First-principles data

## SrMg4Sn3 (P4/mmm)
DFT (r2SCAN) results
mean atomic volume: 27.2 Å3/atom

## Pr3ReO8 (P21/c)
DFT (r2SCAN) results
formation energy per atom: -3.02 eV per atom

## CsTlHg2Cl6 (C2/c)
r2SCAN+rVV10 results
calculated lowest direct bandgap: 2.92 eV
calculated Eg^SOC: 2.73 eV

## C20H24F6N6O2Si (P-1)
r2SCAN+rVV10 shifted to the HSE06 gap results
refractive index at 589 nm in a direction 24° from the a axis: 1.51
refractive index at 589 nm at 29° to the c axis: 1.87
refractive index at 589 nm for light polarized at 38° to b: 2.10